Task: estimate the HSE06 hybrid DFT result for Be1 Hg2 S5 Zn2 (space group R3m).
Answer: calculated band gap 1.74 eV

Task: estimate the HSE06 hybrid DFT result for Mo1 Ta3 (space group Cmmm).
Answer: calculated band gap 0.00 eV

Q: What does HSE06 hybrid DFT give for Cd5 Mg1 S6 (space group Cm) ((010)-plane biaxial strain: -3.6%, cell clamped out of plane)?
A: The calculated band gap is 2.58 eV.

Task: estimate the AM05 result for Ge3 Pb5 Si2 (space group R3m).
Answer: calculated band gap 0.00 eV

Task: estimate the DFT-LDA result for Cd1 P1 Sb1 Si1 (space group I2_12_12_1) (keeping the CdSiPAs lattice).
Answer: calculated band gap 0.49 eV

Q: What does HSE06 hybrid DFT give for Ca1 H6 Mg2 (space group P4/mmm) ((110)-plane biaxial strain: +2.4%, cell clamped out of plane)?
A: The calculated band gap is 3.49 eV.

Q: What does HSE06 hybrid DFT give for Cd4 S1 Se3 (space group R3m) (+2% biaxial strain parallel to (0001))?
A: The calculated band gap is 1.47 eV.

Q: What does HSE06 hybrid DFT give for Ga1 N2 Sc1 (space group Cm)?
A: The calculated band gap is 3.01 eV.

Q: What does LDA (VWN) give for Br2 Li2 O1 Rb2 (space group I4/mmm)?
A: The calculated band gap is 1.84 eV.

When Al0.5In0.5N (alloy, wurtzite, P63mc) is measured, the optical gap is 2.56 eV (film, sputtered on sapphire, degenerate n-type 10^20-10^21 cm-3, Burstein-Moss shifted).
Task: estimate the GW (G0W0 from PBE) result for InAlN2 (space group R3m) (+3% biaxial strain in the (10-10) plane).
Answer: calculated band gap 1.25 eV

Q: What does HSE06 hybrid DFT give for Ca2 Mg1 Te3 (space group P-3m1)?
A: The calculated band gap is 2.45 eV.

Q: What does DD-RSH-CAM give for Bi1 Br4 Sb3 Te4 (space group Cm)?
A: The calculated band gap is 1.39 eV.